* bare Cu2O(111), surface Cu atom (bonded to O, and to O of the adsorbate; 0.6 Å below the adsorbate-free surface's top heavy atom) beside intact adsorbed acetylacetone (enol), coverage 0.81 per nm²: r²SCAN ΔSCF on r²SCAN+rVV10 geometries (remark: its lab check passed, but had no case like this; another termination may be more stable; the surface is metastable, as it has a lower form; includes a rearrangement of the slab; less sure for a transition metal in a compound) core-level Cu 2p3/2 binding-energy shift (relative to the substrate's own line) 0.28 eV, initial-state part of the Cu 2p3/2 shift (relative to the substrate's own line) -0.02 eV, final-state (screening) part of the Cu 2p3/2 shift (relative to the substrate's own line) 0.30 eV